DFT results

Q: What does r²SCAN ΔSCF give for La on Zr's site next to N on O's site in HfZrO4 (Pc) (polar orthorhombic phase, Hf and Zr in alternate (001) planes, charge 0, on the O site with 2 Zr at 2.04 to 2.16 Å and 1 Hf at 2.13 Å, atom: Hf with 6 O at 2.00 to 2.25 Å and 1 N at 2.14 Å, 2.1 Å from the defect) (remark: such values missed their lab check, which had only other elements; the frozen core may make Hf's shifts 10 to 20% too large)?
A: The EB(Hf 4f) − EB(Hf 4f, perfect crystal) is -0.25 eV, the Hf 4f initial-state CLS vs. defect-free bulk is -0.18 eV and the screening contribution to the Hf 4f binding-energy shift with respect to the pristine crystal is -0.07 eV.